compound & symmetry & case & theory & result \\
\hline
LiPtIn2 & Fm-3m & neutral Li-on-In antisite, 32-atom cell & DFT-PBE & mean outward displacement of first-shell atoms from the defect site -0.029 Å; largest atomic shift in the host crystal 0.086 Å \\
In1 O3 Sc1 & R3c & - & MACE-MPA-0 (machine-learned potential) & bulk modulus B 162 GPa \\